Calculated properties

r2SCAN+U gives monazite-type CrLaO4 a volume per atom of 13.7 Å³ per atom.
DFT (r2SCAN) gives Zn2Ga2O5 (space group R3m) a volume per atom of 10.9 Å³ per atom.
DFT (r2SCAN) gives AlSiZr2 (space group Amm2) a volume per atom of 18.8 Å³ per atom.
DFT (r2SCAN) predicts that O12Sc4Zr3 (space group R3) has a volume per atom of 11.7 Å³ per atom.
DFT (r2SCAN) gives MgAlON (space group Pca21) a volume per atom of 11.1 Å³ per atom.
DFT (r2SCAN) gives FeO4Sr (space group I41/a) a volume per atom of 13.7 Å³ per atom.
r2SCAN+rVV10 predicts that H4Li2Mg (space group Pbam) has a volume per atom of 9.3 Å³ per atom.
r2SCAN+U predicts that BCrO4Sr (space group Pnma) has a volume per atom of 11.6 Å³ per atom.